| Formula | Case | Method | Remark | Result |
|---|---|---|---|---|
| amorphous Ga2O3 (a-Ga2O3) | O atom (bonded to 4 Ga; to 3 Ga without the defect; 2.29 Å from the defect) at interstitial H (charge -1; as H on metal; nearest metals Ga at 1.6 Å, Ga at 1.8 Å, Ga at 2.8 Å, Ga at 2.8 Å and Ga at 3.0 Å) | LAK on r2SCAN geometries | such values missed their lab check; a learned potential made the glass; usually not the lowest form at this charge; includes a lasting rearrangement of the glass | ¹⁷O C_Q 2.43 MHz |
| non-crystalline In-Ga oxide of metal composition In:Ga = 1:5 | O atom (bonded to 2 In and 2 Ga at 1.88 to 2.33 Å), non-defective cell, melt-quench realization 4 | LAK on r2SCAN geometries | such values missed their lab check; a learned potential made the glass; the sign means little, as η is near 1 | ¹⁷O C_Q -2.25 MHz |
| non-crystalline In-Zn oxide of metal composition In:Zn = 1:2 | O atom (bonded to 2 In and 2 Zn; 3.98 Å from the defect) at interstitial H (charge -1; as a hydroxyl; nearest metals Zn at 2.3 Å, Zn at 2.5 Å, In at 2.6 Å, In at 2.6 Å and In at 2.8 Å) | LAK on r2SCAN geometries | such values missed their lab check; a learned potential made the glass; it may ionize in a larger cell; metals trap two of the electrons, and in HSE06 such forms are almost never as stable as charge +1; includes a lasting rearrangement of the glass; the sign means little, as η is near 1 | ¹⁷O C_Q 1.35 MHz |
| non-crystalline In-Ga oxide of metal composition In:Ga = 2:1 | O atom (bonded to 1 In and 2 Ga; 2.85 Å from the defect) at an O vacancy with one H 4.4 Å away (charge +1; as H on metal; the missing O was bonded to 1 In and 2 Ga; the metals nearest to the vacant site are Ga at 2.1 Å, Ga at 2.5 Å, In at 2.7 Å, In at 3.1 Å and Ga at 3.2 Å) | DFT (r2SCAN) | such values missed their lab check; a learned potential made the glass | ¹⁷O C_Q 5.64 MHz; quadrupolar asymmetry 0.18 |
| non-crystalline Ga-Zn oxide of metal composition Ga:Zn = 2:1 | O atom (bonded to 2 Ga and 1 Zn; 3.40 Å from the defect) at interstitial H (charge +1; as a hydroxyl; nearest metals Ga at 2.4 Å, Ga at 2.5 Å, Zn at 2.5 Å, Ga at 2.6 Å and Ga at 3.4 Å) | LAK on r2SCAN geometries | such values missed their lab check; a learned potential made the glass; includes a lasting rearrangement of the glass | ¹⁷O C_Q 4.61 MHz |
| amorphous In-Ga-Zn-O (In:Ga:Zn = 4:1:1) | O atom (bonded to 3 In and 1 Ga; 2.96 Å from the defect) at an O vacancy (charge 0; the missing O was bonded to 2 In and 1 Ga; nearest metals In at 1.3 Å, In at 1.9 Å, Ga at 2.6 Å, Zn at 3.1 Å and In at 3.9 Å) | HSE06 on r2SCAN geometries | such values missed their lab check; a learned potential made the glass | ¹⁷O C_Q 3.89 MHz |
| melt-quenched amorphous InGaZnO4 (quench rate 270 K/ps) | O atom (bonded to 3 In and 1 Ga; to 2 In and 1 Ga without the defect; 3.63 Å from the defect) at an O vacancy with one H 3.6 Å away (charge -1; as H on metal; the missing O was bonded to 2 In and 1 Ga; the metals nearest to the vacant site are Zn at 1.5 Å, In at 1.9 Å, Zn at 2.1 Å, Zn at 2.6 Å and Ga at 3.0 Å) | LAK on r2SCAN geometries | such values missed their lab check; a learned potential made the glass; metals trap two of the electrons, and in HSE06 such forms are almost never as stable as charge +1; includes a lasting rearrangement of the glass | ¹⁷O C_Q 4.03 MHz |
| amorphous In-Ga-Zn-O (In:Ga:Zn = 3:2:1) | O atom (bonded to 3 In and 1 Zn; 3.24 Å from the defect) at an O vacancy (charge +2; the missing O was bonded to 2 In, 1 Ga and 1 Zn; nearest metals In at 2.4 Å, In at 2.5 Å, Ga at 2.6 Å, Zn at 2.9 Å and Zn at 3.0 Å) | DFT (r2SCAN) | such values missed their lab check; a learned potential made the glass | ¹⁷O C_Q -3.60 MHz; quadrupolar asymmetry 0.81 |
| amorphous In-Ga-Zn-O (In:Ga:Zn = 10:1:1) | O atom (bonded to 2 In and 1 Ga; 3.35 Å from the defect) at an O vacancy holding one H (charge +1; as H on metal; the missing O was bonded to 2 In and 1 Ga; nearest metals Ga at 2.0 Å, In at 2.3 Å, In at 2.7 Å, Zn at 3.7 Å and Ga at 3.8 Å) | DFT (r2SCAN) | such values missed their lab check; a learned potential made the glass | ¹⁷O C_Q 4.89 MHz; quadrupolar asymmetry 0.64 |
| non-crystalline In-Ga oxide of metal composition In:Ga = 1:2 | O atom (bonded to 2 In and 2 Ga at 1.85 to 2.26 Å), non-defective cell, melt-quench realization 8 | LAK on r2SCAN geometries | such values missed their lab check; a learned potential made the glass | ¹⁷O C_Q 2.79 MHz |
| non-crystalline In-Zn oxide of metal composition In:Zn = 1:1 | O atom (bonded to 1 In and 3 Zn; 1.68 Å from the defect) at interstitial H (charge +1; as a hydroxyl; nearest metals Zn at 2.3 Å, Zn at 2.3 Å, Zn at 2.6 Å, In at 2.6 Å and In at 2.8 Å) | DFT (r2SCAN) | such values missed their lab check; a learned potential made the glass | ¹⁷O C_Q 1.76 MHz; quadrupolar asymmetry 0.49 |
| amorphous In-Ga-Zn-O (In:Ga:Zn = 1:3:2) | O atom (bonded to 1 In and 2 Ga; 2.98 Å from the defect) at an O vacancy with one H 3.9 Å away (charge -1; as H on metal; the missing O was bonded to 1 Ga and 3 Zn; the metals nearest to the vacant site are Ga at 1.6 Å, Zn at 1.6 Å, Ga at 2.0 Å, Ga at 3.2 Å and Ga at 3.3 Å) | LAK on r2SCAN geometries | such values missed their lab check; a learned potential made the glass; it may ionize in a larger cell; metals trap two of the electrons, and in HSE06 such forms are almost never as stable as charge +1 | ¹⁷O C_Q 4.75 MHz |
| amorphous Ga-Zn oxide (Ga:Zn = 5:1) | O atom (bonded to 2 Ga and 1 Zn; 3.98 Å from the defect) at interstitial H (charge -1; as a hydroxyl; nearest metals Ga at 2.3 Å, Ga at 2.4 Å, Ga at 2.6 Å, Zn at 2.7 Å and Ga at 3.1 Å) | DFT (r2SCAN) | such values missed their lab check; a learned potential made the glass; metals trap two of the electrons | ¹⁷O C_Q 5.41 MHz; quadrupolar asymmetry 0.41 |
| amorphous In-Ga-Zn-O (In:Ga:Zn = 1:4:1) | O atom (bonded to 3 Ga; 2.73 Å from the defect) at interstitial H (charge -1; as a hydroxyl; nearest metals Ga at 2.4 Å, In at 2.7 Å, Ga at 3.0 Å, Ga at 3.3 Å and Ga at 3.4 Å) | HSE06 on r2SCAN geometries | such values missed their lab check; a learned potential made the glass; metals trap two of the electrons, and in HSE06 such forms are almost never as stable as charge +1; includes a lasting rearrangement of the glass | ¹⁷O C_Q 4.50 MHz |
| non-crystalline In-Zn oxide of metal composition In:Zn = 5:1 | O atom (neighbours In at 2.11 Å (which has 5 O), In at 2.12 Å (5 O), In at 2.23 Å (6 O), In at 2.27 Å (6 O); 3.8 Å from the defect) at an O vacancy (charge +2; the missing O was bonded to 3 In; nearest metals In at 1.9 Å, In at 2.1 Å, In at 3.0 Å, In at 3.6 Å and In at 3.7 Å) | LAK on r2SCAN geometries | such values missed their lab check; a learned potential made the glass; includes a lasting rearrangement of the glass | ¹⁷O C_Q 3.84 MHz; quadrupolar asymmetry 0.62 |
| amorphous In-Ga-Zn-O (In:Ga:Zn = 2:1:1) | O atom (bonded to 2 In and 2 Ga; 3.11 Å from the defect) at an O vacancy (charge +2; the missing O was bonded to 2 In, 1 Ga and 1 Zn; nearest metals In at 2.1 Å, Ga at 2.4 Å, In at 2.7 Å, Zn at 2.7 Å and In at 3.5 Å) | LAK on r2SCAN geometries | such values missed their lab check; a learned potential made the glass | ¹⁷O C_Q 3.24 MHz |
| non-crystalline Ga-Zn oxide of metal composition Ga:Zn = 1:1 | O atom (of a hydroxyl; neighbours Ga at 1.87 Å (which has 4 O), Zn at 2.10 Å (4 O); H at 0.961 Å; 0.96 Å from the defect) at interstitial H (charge -1; as a hydroxyl; nearest metals Ga at 2.4 Å, Ga at 2.6 Å, Zn at 2.7 Å, Ga at 2.8 Å and Ga at 2.8 Å) | LAK on r2SCAN geometries | such values missed their lab check; a learned potential made the glass; metals trap two of the electrons | ¹⁷O C_Q -6.40 MHz; quadrupolar asymmetry 0.56 |
| amorphous In-Ga-Zn-O (In:Ga:Zn = 3:1:1) | O atom (bonded to 2 In and 1 Ga; 3.87 Å from the defect) at interstitial H (charge -1; as a hydroxyl; nearest metals Ga at 2.5 Å, In at 2.6 Å, In at 2.6 Å, Ga at 2.6 Å and In at 3.1 Å) | HSE06 on r2SCAN geometries | such values missed their lab check; a learned potential made the glass; metals trap two of the electrons, and in HSE06 such forms are almost never as stable as charge +1 | ¹⁷O C_Q 5.68 MHz |
| non-crystalline In-Zn oxide of metal composition In:Zn = 2:1 | O atom (bonded to 3 In and 1 Zn at 2.09 to 2.24 Å), non-defective cell, melt-quench realization 7 | LAK on r2SCAN geometries | such values missed their lab check; a learned potential made the glass | ¹⁷O C_Q 3.64 MHz |
| amorphous In-Ga-Zn-O (In:Ga:Zn = 2:3:1) | O atom (bonded to 2 In and 1 Ga at 1.93 to 2.12 Å), non-defective cell, melt-quench realization 6 | LAK on r2SCAN geometries | such values missed their lab check; a learned potential made the glass | ¹⁷O C_Q 3.04 MHz |
| amorphous In-Ga-Zn oxide (In:Ga:Zn = 2:1:2) | O atom (bonded to 1 In and 2 Zn; 2.83 Å from the defect) at an O vacancy holding one H (charge -1; as H on metal; the missing O was bonded to 2 In and 1 Ga; nearest metals Ga at 1.6 Å, In at 1.6 Å, In at 2.8 Å, Ga at 3.2 Å and Zn at 3.5 Å) | HSE06 on r2SCAN geometries | such values missed their lab check; a learned potential made the glass; it may ionize in a larger cell; metals trap two of the electrons, and in HSE06 such forms are almost never as stable as charge +1 | ¹⁷O C_Q -3.41 MHz |
| amorphous In-Ga oxide (In:Ga = 1:1) | O atom (neighbours Ga at 1.99 Å (which has 5 O), In at 2.15 Å (5 O), In at 2.18 Å (6 O), In at 2.45 Å (5 O); 2.8 Å from the defect) at an O vacancy (charge +2; the missing O was bonded to 3 In; nearest metals In at 2.7 Å, In at 2.7 Å, Ga at 2.8 Å, In at 2.9 Å and In at 3.2 Å) | DFT (r2SCAN) | such values missed their lab check; a learned potential made the glass | ¹⁷O C_Q 3.97 MHz; quadrupolar asymmetry 0.57 |
| non-crystalline In-Zn oxide of metal composition In:Zn = 1:3 | O atom (bonded to 2 In and 2 Zn; 2.81 Å from the defect) at an O vacancy holding two H (charge 0; as two H on metals; the missing O was bonded to 3 In and 1 Zn; nearest metals In at 1.7 Å, Zn at 2.3 Å, In at 2.4 Å, In at 2.7 Å and In at 3.6 Å) | LAK on r2SCAN geometries | such values missed their lab check; a learned potential made the glass | ¹⁷O C_Q -2.14 MHz |
| amorphous In-Ga-Zn-O (In:Ga:Zn = 1:1:2) | O atom (bonded to 3 In and 1 Zn; 3.96 Å from the defect) at an O vacancy with one H 3.7 Å away (charge -1; as H on metal; the missing O was bonded to 2 Ga and 1 Zn; the metals nearest to the vacant site are Zn at 1.4 Å, In at 1.9 Å, Zn at 2.3 Å, Ga at 3.0 Å and Zn at 3.3 Å) | HSE06 on r2SCAN geometries | such values missed their lab check; a learned potential made the glass; metals trap two of the electrons, and in HSE06 such forms are almost never as stable as charge +1 | ¹⁷O C_Q -1.79 MHz |
| non-crystalline Ga-Zn oxide of metal composition Ga:Zn = 1:2 | O atom (bonded to 1 Ga and 3 Zn; 3.30 Å from the defect) at an O vacancy holding one H (charge +1; as H on metal; the missing O was bonded to 2 Ga and 1 Zn; nearest metals Zn at 1.9 Å, Ga at 2.0 Å, Ga at 2.4 Å, Zn at 3.2 Å and Ga at 3.3 Å) | HSE06 on r2SCAN geometries | such values missed their lab check; a learned potential made the glass | ¹⁷O C_Q 2.16 MHz |
| amorphous In-Ga-Zn-O (In:Ga:Zn = 1:2:1) | O atom (bonded to 1 In and 2 Ga; 3.83 Å from the defect) at interstitial H (charge -1; as a hydroxyl; nearest metals Ga at 2.5 Å, In at 2.7 Å, In at 3.0 Å, Ga at 3.1 Å and Zn at 3.1 Å) | LAK on r2SCAN geometries | such values missed their lab check; a learned potential made the glass; it may ionize in a larger cell; metals trap two of the electrons, and in HSE06 such forms are almost never as stable as charge +1 | ¹⁷O C_Q 4.86 MHz |
| amorphous Ga-Zn oxide (Ga:Zn = 1:5) | O atom (bonded to 4 Zn; 1.92 Å from the defect) at interstitial H (charge +1; as a hydroxyl; nearest metals Zn at 2.3 Å, Zn at 2.3 Å, Zn at 2.5 Å, Zn at 2.6 Å and Zn at 2.6 Å) | LAK on r2SCAN geometries | such values missed their lab check; a learned potential made the glass | ¹⁷O C_Q -2.25 MHz |
| amorphous In2O3 (a-In2O3) | O atom (bonded to 4 In; 3.91 Å from the defect) at an O vacancy holding two H (charge 0; as two H on metals; the missing O was bonded to 3 In; nearest metals In at 2.2 Å, In at 2.3 Å, In at 2.4 Å, In at 3.2 Å and In at 3.2 Å) | LAK on r2SCAN geometries | such values missed their lab check; a learned potential made the glass | ¹⁷O C_Q -1.80 MHz |
| amorphous In-Ga-Zn-O (In:Ga:Zn = 1:1:4) | O atom (neighbours Ga at 1.92 Å (which has 4 O), Zn at 1.96 Å (4 O), Zn at 2.03 Å (3 O), Zn at 2.15 Å (5 O); 2.89 Å from the defect) at an O vacancy (charge 0; the missing O was bonded to 1 Ga and 2 Zn; nearest metals Ga at 1.5 Å, Zn at 1.7 Å, Zn at 2.2 Å, Zn at 3.1 Å and Zn at 3.2 Å) | LAK on r2SCAN geometries | such values missed their lab check; a learned potential made the glass | ¹⁷O C_Q 2.67 MHz; quadrupolar asymmetry 0.43 |
| non-crystalline In-Ga oxide of metal composition In:Ga = 3:1 | O atom (bonded to 3 In and 1 Ga; 3.56 Å from the defect) at an O vacancy holding two H (charge +2; as one H on metal and a hydroxyl; the missing O was bonded to 3 In and 1 Ga; nearest metals Ga at 2.0 Å, In at 2.1 Å, In at 2.2 Å, In at 2.4 Å and In at 3.6 Å) | DFT (r2SCAN) | such values missed their lab check; a learned potential made the glass | ¹⁷O C_Q -2.28 MHz; quadrupolar asymmetry 0.55 |